DFT results

orthorhombic Al$_2$CuNi$_3$ (Cmmm) by GGA-PBEsol → N(E) within ~0.4 eV of E$_F$ 0.471 states/eV per atom
orthorhombic NiCo$_3$Ca$_4$O$_4$ (Fmmm) by HSE (remark: doubtful: the run may have ended in a false, metastable or unconverged electronic or spin state) → N(E) within ~0.4 eV of E$_F$ 0.182 states/eV per atom, near-E$_F$ spin polarization -90.55 %, maximum spin magnetic moment on a single atom 1.434 Bohr magnetons
cubic Zr (zirconium) (Fm$\bar{3}$m), neutral Zr interstitial, 27-atom supercell by r²SCAN → N(E) within ~0.4 eV of E$_F$ 1.319 states/eV per atom
hexagonal ordered V$_2$In$_{0.5}$Al$_{0.5}$C (P$\bar{6}$m2), neutral Al on the vanadium site (site 2 of 2), 32-atom supercell by r²SCAN → N(E) within ~0.4 eV of E$_F$ 0.559 states/eV per atom
tetragonal Ti$_5$Te$_4$ (I4/m), S atom occupying a Te lattice site, on 1 of 12 sublattice sites by BEEF-vdW → N(E) within ~0.4 eV of E$_F$ 0.905 states/eV per atom
Mn2CoSi (Pmmm) by r2SCAN+rVV10 (remark: doubtful) → N(E) within ~0.4 eV of E$_F$ 0.443 states/eV per atom, near-E$_F$ spin polarization 94.40 %, maximum spin magnetic moment on a single atom 3.186 Bohr magnetons
monoclinic Ga$_2$Sr$_3$GeSi (C2), Zn atom occupying a Ge lattice site, on 1 of 5 sublattice sites by GGA-PBEsol → N(E) within ~0.4 eV of E$_F$ 0.392 states/eV per atom
tetragonal Au$_2$PtY (I$\bar{4}$m2), neutral Pt on the Y site, 36-atom supercell by r2SCAN-L → N(E) within ~0.4 eV of E$_F$ 0.380 states/eV per atom